Calculated properties

Sr2CuNiGeSi (Pmm2) was studied in DFT (LDA) (remark: doubtful: it includes the strain energy of another functional's geometry), where its ΔE<sub>mix</sub> vs. P4mm Sr<sub>2</sub>Ni<sub>2</sub>GeSi and P4mm Sr<sub>2</sub>Cu<sub>2</sub>GeSi equals 25.93 meV per atom.